Computed values

formula & symmetry & functional & remark & photon energy hν at the 1 per micron onset of direct absorption [eV] & computed excess of the optical onset over the energy gap [eV] & photon energy hν at the 10 per micron onset of direct absorption [eV] & direct optical absorption coefficient α at λ = 589 nm [per μm] & ideal solar cell efficiency η (thickness L = 0.5 μm, direct absorption) [%] \\
\hline
Mg3Ni3PtO8 & R-3m & r2SCAN+U shifted to the HSE06 gap & - & 4.81 & 0.66 & 5.11 & 0.00 & 0.0 \\
Rb3CePm2S6 & C2/m & r2SCAN+rVV10 shifted to the HSE06 gap & 4f levels left out & 3.14 & 0.25 & 5.31 & 0.00 & 2.9 \\
Tl2Al2Sb2O7 & P-3m1 & r2SCAN shifted to the HSE06 gap & - & 4.27 & 0.20 & 4.71 & 0.00 & 0.0 \\
Sr₂IF₃ & C2/m & r2SCAN shifted to the HSE06 gap + spin-orbit coupling & - & 5.08 & 0.11 & 5.69 & 0.00 & 0.0 \\
RbTlMgF₆ & Imma & r2SCAN shifted to the HSE06 gap & - & 5.40 & 0.38 & 6.13 & 0.00 & 0.0 \\
BaSrCd₂O₂S₂ & P3m1 & r2SCAN shifted to the HSE06 gap & - & 3.06 & 0.02 & 3.86 & 0.00 & 3.9 \\
ZnMn₂(PO₄)₂ & C2/c & r2SCAN+U shifted to the HSE06 gap & - & 5.41 & 1.17 & 6.85 & 0.00 & 0.0 \\
TlAlGeO₄ & P31c & r2SCAN shifted to the HSE06 gap & - & 5.34 & 0.10 & 5.47 & 0.00 & 0.0 \\